Computed values

## 16-formula-unit anatase TiO2 cell containing 1 substitutional La_Ti and 1 interstitial Li_i, space group P1, fully optimized lattice, most stable atomic arrangement found, axes referred to ideal anatase with a ≤ b
PBEsol on r2SCAN+rVV10 geometries results
remark: not checked against measurements
average BEC of La along a: 4.45 e
average Z*_bb(La): 4.54 e
avg. La Born effective charge (BEC, cc component): 4.66 e
average BEC of Ti along a: 6.20 e
average Z*_bb(Ti): 6.15 e
avg. Ti Born effective charge (BEC, cc component): 5.45 e